DFT results

1. GeSb2STe3 (#160): rev-vdW-DF2 atomic volume 29 Å³ per atom